{"formula": "Pd2NiAu", "sg": "R-3m", "case": "(10-10)-oriented surface, 7.9 Å thick layer", "xc": "r²SCAN", "work function [eV]": 4.9}